DFT results

With MS2, we obtain for Ag2Al7 in P-31m (remark: doubtful) a density of states N(E) averaged over approximately E_F ± 0.2 eV of 0.304 states/eV per atom.

With DFT-r2SCAN, we obtain for YLuH4 in P4/mmm, no. 123 (superlattice with 1/1 periodicity) a ΔE_f of -0.79 eV atom⁻¹.

Calculations on Mg3Y2Sc in P4/mmm, no. 123 with DFT-PBEsol yield a wavenumber of the lowest-lying optical phonon at the Brillouin zone centre (negative if imaginary) of 90.31 cm^-1.

Calculations on Cs2BaSrAsSb in Pmm2, no. 25 with PET-OMAD-S+D3(BJ) (machine-learned potential) yield an E_mix (ref. Cs2Sr2AsSb and Cs2Ba2AsSb, both P4mm) of 9.574 meV atom⁻¹.

Calculations on LiTiPdAl in F-43m, no. 216 with SCAN yield an electron effective mass of 1.85 m_e.

Calculations on Mg2Zn4S2Te3Se in C2 with MGGAC yield a directional harmonic mean hole mass ⟨1/m_h*⟩⁻¹ of 0.445 m_e.

Calculations on Zr2Pt2GeSi in R3m, no. 160 with DFT-PBEsol yield a wavenumber of the lowest-lying optical phonon at the Brillouin zone centre (negative if imaginary) of 82.50 cm^-1, a relative permittivity ε_r (electronic contribution, averaged over directions) of 16.69 and a n_avg (long-wavelength limit, mean over directions) of 4.086.

With TM, we obtain for Mg2NiAg3 in R-3m, no. 166 (constrained to the Mg2NiCu3 lattice) a density of states N(E) averaged over approximately E_F ± 0.2 eV of 0.360 states/eV per atom.